Computed values

When the reaction NH3 → NH2* + H* (dissociative adsorption) on non-crystalline InGaZnO₄ with an adsorbate-free surface (1.16 nm² cell) is calculated with HSE06-D3(BJ)//r²SCAN+rVV10 (remark: one patch of a glass that a learned potential made), the computed HOMO–LUMO gap of the thin slab before reaction (including surface states) is 2.99 eV, the top of the slab's occupied states referenced to vacuum before the step is -8.03 eV, the E_LUMO − E_vac of the slab before reaction is -5.04 eV, the computed thin-slab band gap with surface states for the activated complex is 3.04 eV and the computed thin-slab band gap including surface states with the products adsorbed is 3.05 eV.
We ran r²SCAN+rVV10 on AlH3(NEtMe2) adsorbed on α-cristobalite SiO2(101) with 4.9 single silanols per nm² (coverage 0.61 per nm², intact) and found that its minimum Al-O distance between adsorbate Al and surface O is 2.25 Å, its largest change in Al-N bond length on adsorption is 0.071 Å and its largest change in Al-H bond length on adsorption is 0.044 Å.